{"formula": "C₂H₆Hg", "sg": "P2₁/c, #14", "xc": "evGW0@r²SCAN", "theoretical band gap [eV]": 6.4}
{"formula": "B2 CoGa", "sg": "Pm-3m", "case": "at 10 GPa", "xc": "DFT-HSE06", "theoretical band gap [eV]": 0.0}
{"formula": "CaTl₂Se₂O₈", "sg": "R3̄m, #166", "xc": "DD-r²SCANH", "theoretical band gap [eV]": 6.8}
{"formula": "Tl₃MnCl₅", "sg": "I4/mcm, #140", "xc": "mTASK", "theoretical band gap [eV]": 5.1}
{"formula": "tetragonal BaTiO₃", "case": "[100]–[001] shear strain: +3.6%", "xc": "MN15", "theoretical band gap [eV]": 5.3, "measured": "BaTiO3 (P4mm): band gap 3.3 eV (n-type)"}
{"formula": "Ti₄NiRh", "sg": "P4/mmm, #123", "case": "biaxially strained by -2% in the (001) plane", "xc": "DFT-r2SCAN", "theoretical band gap [eV]": 0.0}
{"formula": "TiIrCo₄", "sg": "F4̄3m, #216", "xc": "WC", "theoretical band gap [eV]": 0.0}
{"formula": "Ga4BP5", "sg": "R3m", "xc": "optB88-vdW", "theoretical band gap [eV]": 0.7}